First-principles data

formula & space group & system & theory & defect formation energy [eV] \\
\hline
Sc4AgCd3 & P4/mmm & neutral Sc vacancy, Sc-rich & r2SCAN meta-GGA & 1.53 \\